Within DFT-HSE06, GePb2S4 (P2_1/c) is found to have a theoretical band gap of 2.7 eV. Experimentally, GePb2S4 (P21/c) has a band gap of 2.29 eV (α, monoclinic). Within DFT-HSE06, Cl5Cs2LiTl2 (I-4m2) is found to have a theoretical band gap of 3.9 eV. 1T'''-molybdenum disulfide was studied in DFT-HSE06, where its theoretical band gap equals 1.3 eV. MoSe2 (molybdenum diselenide) (C2/m) was studied in HSE06+D3, where its theoretical band gap equals 0.0 eV. Experimentally, MoSe2 (layer-type, P63/mmc) has a band gap of 1.1 eV.